## single gas-phase pair of neutral S and Tc atoms, lowest electronic state identified
scalar-relativistic r²SCAN results
relative energy E$_{rel}$ of the second-lowest vs. the lowest electronic configuration found at 1.3 Å: 0.05 eV
relative energy E$_{rel}$ of the second-lowest vs. the lowest electronic configuration found at 1.4 Å: 0.30 eV
relative energy E$_{rel}$ of the second-lowest vs. the lowest electronic configuration found at 1.5 Å: 0.21 eV
relative energy E$_{rel}$ of the second-lowest vs. the lowest electronic configuration found at 1.6 Å: 0.01 eV
relative energy E$_{rel}$ of the second-lowest vs. the lowest electronic configuration found at 1.8 Å: 0.49 eV
relative energy E$_{rel}$ of the second-lowest vs. the lowest electronic configuration found at 2 Å: 0.86 eV

## single gas-phase pair of neutral N and Ru atoms, lowest electronic state identified
scalar-relativistic r²SCAN results
relative energy E$_{rel}$ of the second-lowest vs. the lowest electronic configuration found at 0.45 Å: 0.39 eV
relative energy E$_{rel}$ of the second-lowest vs. the lowest electronic configuration found at 0.5 Å: 0.36 eV

## single gas-phase pair of neutral Li and Mo atoms, lowest electronic state identified
scalar-relativistic r²SCAN results
relative energy E$_{rel}$ of the second-lowest vs. the lowest electronic configuration found at 0.1 Å: 0.54 eV
relative energy E$_{rel}$ of the second-lowest vs. the lowest electronic configuration found at 0.125 Å: 0.62 eV
relative energy E$_{rel}$ of the second-lowest vs. the lowest electronic configuration found at 0.15 Å: 0.59 eV
relative energy E$_{rel}$ of the second-lowest vs. the lowest electronic configuration found at 0.2 Å: 0.56 eV
relative energy E$_{rel}$ of the second-lowest vs. the lowest electronic configuration found at 0.25 Å: 0.82 eV
relative energy E$_{rel}$ of the second-lowest vs. the lowest electronic configuration found at 0.45 Å: 0.55 eV

## single gas-phase pair of neutral Ag and Ba atoms, lowest electronic state identified
scalar-relativistic r²SCAN results
relative energy E$_{rel}$ of the second-lowest vs. the lowest electronic configuration found at 1.5 Å: 0.52 eV
relative energy E$_{rel}$ of the second-lowest vs. the lowest electronic configuration found at 1.6 Å: 0.40 eV
relative energy E$_{rel}$ of the second-lowest vs. the lowest electronic configuration found at 1.8 Å: 0.16 eV
relative energy E$_{rel}$ of the second-lowest vs. the lowest electronic configuration found at 2 Å: 0.06 eV
relative energy E$_{rel}$ of the second-lowest vs. the lowest electronic configuration found at 2.2 Å: 0.26 eV
relative energy E$_{rel}$ of the second-lowest vs. the lowest electronic configuration found at 2.4 Å: 0.42 eV

## single gas-phase pair of neutral Si and Lu atoms, lowest electronic state identified
scalar-relativistic r²SCAN results
relative energy E$_{rel}$ of the second-lowest vs. the lowest electronic configuration found at 0.9 Å: 0.17 eV
relative energy E$_{rel}$ of the second-lowest vs. the lowest electronic configuration found at 1 Å: 0.61 eV
relative energy E$_{rel}$ of the second-lowest vs. the lowest electronic configuration found at 1.1 Å: 0.15 eV
relative energy E$_{rel}$ of the second-lowest vs. the lowest electronic configuration found at 1.2 Å: 0.70 eV
relative energy E$_{rel}$ of the second-lowest vs. the lowest electronic configuration found at 1.8 Å: 0.93 eV
relative energy E$_{rel}$ of the second-lowest vs. the lowest electronic configuration found at 2 Å: 0.14 eV

## single gas-phase pair of neutral P and Cd atoms, lowest electronic state identified
scalar-relativistic r²SCAN results
relative energy E$_{rel}$ of the second-lowest vs. the lowest electronic configuration found at 0.3 Å: 0.96 eV
relative energy E$_{rel}$ of the second-lowest vs. the lowest electronic configuration found at 0.9 Å: 0.57 eV
relative energy E$_{rel}$ of the second-lowest vs. the lowest electronic configuration found at 1 Å: 0.13 eV
relative energy E$_{rel}$ of the second-lowest vs. the lowest electronic configuration found at 1.1 Å: 0.56 eV
relative energy E$_{rel}$ of the second-lowest vs. the lowest electronic configuration found at 1.2 Å: 0.86 eV
relative energy E$_{rel}$ of the second-lowest vs. the lowest electronic configuration found at 1.8 Å: 0.94 eV

## an isolated pair of neutral H and Hg atoms, lowest electronic state found
scalar-relativistic r²SCAN results
relative energy E$_{rel}$ of the second-lowest vs. the lowest electronic configuration found at 0.07 Å: 0.11 eV
relative energy E$_{rel}$ of the second-lowest vs. the lowest electronic configuration found at 0.1 Å: 0.12 eV
relative energy E$_{rel}$ of the second-lowest vs. the lowest electronic configuration found at 0.125 Å: 0.14 eV
relative energy E$_{rel}$ of the second-lowest vs. the lowest electronic configuration found at 0.15 Å: 0.18 eV
relative energy E$_{rel}$ of the second-lowest vs. the lowest electronic configuration found at 0.2 Å: 0.21 eV
relative energy E$_{rel}$ of the second-lowest vs. the lowest electronic configuration found at 0.25 Å: 0.24 eV

## single gas-phase pair of neutral S and Xe atoms, lowest electronic state identified
scalar-relativistic r²SCAN results
relative energy E$_{rel}$ of the second-lowest vs. the lowest electronic configuration found at 2.6 Å: 0.14 eV
relative energy E$_{rel}$ of the second-lowest vs. the lowest electronic configuration found at 2.8 Å: 0.73 eV
relative energy E$_{rel}$ of the second-lowest vs. the lowest electronic configuration found at 3 Å: 0.58 eV
relative energy E$_{rel}$ of the second-lowest vs. the lowest electronic configuration found at 3.25 Å: 0.31 eV

## single gas-phase pair of neutral Br and Nb atoms, lowest electronic state identified
scalar-relativistic r²SCAN results
relative energy E$_{rel}$ of the second-lowest vs. the lowest electronic configuration found at 0.45 Å: 0.06 eV
relative energy E$_{rel}$ of the second-lowest vs. the lowest electronic configuration found at 0.5 Å: 0.41 eV
relative energy E$_{rel}$ of the second-lowest vs. the lowest electronic configuration found at 0.6 Å: 0.48 eV
relative energy E$_{rel}$ of the second-lowest vs. the lowest electronic configuration found at 0.7 Å: 0.65 eV
relative energy E$_{rel}$ of the second-lowest vs. the lowest electronic configuration found at 0.8 Å: 0.37 eV
relative energy E$_{rel}$ of the second-lowest vs. the lowest electronic configuration found at 0.9 Å: 0.11 eV

## an isolated pair of neutral Ni and Hg atoms, lowest electronic state found
scalar-relativistic r²SCAN results
relative energy E$_{rel}$ of the second-lowest vs. the lowest electronic configuration found at 2 Å: 0.11 eV
relative energy E$_{rel}$ of the second-lowest vs. the lowest electronic configuration found at 2.2 Å: 0.14 eV
relative energy E$_{rel}$ of the second-lowest vs. the lowest electronic configuration found at 2.4 Å: 0.13 eV

## an isolated pair of neutral Ga and Cd atoms, lowest electronic state found
scalar-relativistic r²SCAN results
relative energy E$_{rel}$ of the second-lowest vs. the lowest electronic configuration found at 0.3 Å: 0.46 eV
relative energy E$_{rel}$ of the second-lowest vs. the lowest electronic configuration found at 0.8 Å: 0.84 eV
relative energy E$_{rel}$ of the second-lowest vs. the lowest electronic configuration found at 1 Å: 0.78 eV
relative energy E$_{rel}$ of the second-lowest vs. the lowest electronic configuration found at 1.2 Å: 0.84 eV
relative energy E$_{rel}$ of the second-lowest vs. the lowest electronic configuration found at 1.3 Å: 0.47 eV
relative energy E$_{rel}$ of the second-lowest vs. the lowest electronic configuration found at 1.4 Å: 0.16 eV

## an isolated pair of neutral V and Lu atoms, lowest electronic state found
scalar-relativistic r²SCAN results
relative energy E$_{rel}$ of the second-lowest vs. the lowest electronic configuration found at 1.1 Å: 0.42 eV
relative energy E$_{rel}$ of the second-lowest vs. the lowest electronic configuration found at 1.3 Å: 0.23 eV
relative energy E$_{rel}$ of the second-lowest vs. the lowest electronic configuration found at 1.4 Å: 0.50 eV
relative energy E$_{rel}$ of the second-lowest vs. the lowest electronic configuration found at 1.5 Å: 0.52 eV
relative energy E$_{rel}$ of the second-lowest vs. the lowest electronic configuration found at 1.6 Å: 0.34 eV
relative energy E$_{rel}$ of the second-lowest vs. the lowest electronic configuration found at 1.8 Å: 0.04 eV

## single gas-phase pair of neutral Li and Pt atoms, lowest electronic state identified
scalar-relativistic r²SCAN results
relative energy E$_{rel}$ of the second-lowest vs. the lowest electronic configuration found at 1.5 Å: 0.44 eV
relative energy E$_{rel}$ of the second-lowest vs. the lowest electronic configuration found at 1.6 Å: 0.06 eV
relative energy E$_{rel}$ of the second-lowest vs. the lowest electronic configuration found at 1.8 Å: 0.32 eV

## single gas-phase pair of neutral Ba and Ir atoms, lowest electronic state identified
scalar-relativistic r²SCAN results
relative energy E$_{rel}$ of the second-lowest vs. the lowest electronic configuration found at 0.9 Å: 0.69 eV
relative energy E$_{rel}$ of the second-lowest vs. the lowest electronic configuration found at 2.2 Å: 0.19 eV

## single gas-phase pair of neutral Ni and Re atoms, lowest electronic state identified
scalar-relativistic r²SCAN results
relative energy E$_{rel}$ of the second-lowest vs. the lowest electronic configuration found at 0.9 Å: 0.19 eV
relative energy E$_{rel}$ of the second-lowest vs. the lowest electronic configuration found at 1 Å: 0.15 eV
relative energy E$_{rel}$ of the second-lowest vs. the lowest electronic configuration found at 1.1 Å: 0.41 eV
relative energy E$_{rel}$ of the second-lowest vs. the lowest electronic configuration found at 1.2 Å: 0.32 eV
relative energy E$_{rel}$ of the second-lowest vs. the lowest electronic configuration found at 1.3 Å: 0.21 eV
relative energy E$_{rel}$ of the second-lowest vs. the lowest electronic configuration found at 1.4 Å: 0.17 eV

## single gas-phase pair of neutral O and Cu atoms, lowest electronic state identified
scalar-relativistic r²SCAN results
relative energy E$_{rel}$ of the second-lowest vs. the lowest electronic configuration found at 1.1 Å: 0.12 eV
relative energy E$_{rel}$ of the second-lowest vs. the lowest electronic configuration found at 1.2 Å: 0.35 eV
relative energy E$_{rel}$ of the second-lowest vs. the lowest electronic configuration found at 1.3 Å: 0.54 eV
relative energy E$_{rel}$ of the second-lowest vs. the lowest electronic configuration found at 1.4 Å: 0.71 eV
relative energy E$_{rel}$ of the second-lowest vs. the lowest electronic configuration found at 1.5 Å: 0.86 eV